compound	space group	case	functional	IP [eV]
In2Cs3Br9 (0001)	P63/mmc, hexagonal	Cs-terminated, with 3 Br beneath, from the bulk band edges	HSE06	7.03
Fe(TeO3)F	P21/c	(010) surface, ending in F (out of O2F) over half a plane of Fe, Te, O, O2F, 2 O (out of O2F) and O, from the bulk band edges	r2SCAN+U	7.77
Ba3SiS5 (100)	Pnma, orthorhombic	Ba-terminated, with S and 2 S beneath, from the bulk band edges	HSE06	4.78
Pb2O3 (001)	P21/c, monoclinic	terminated by Pb (out of PbO), with O, O (out of PbO), Pb, O, O, Pb, PbO, O, O, PbO and Pb beneath, from the bulk band edges	r2SCAN	5.53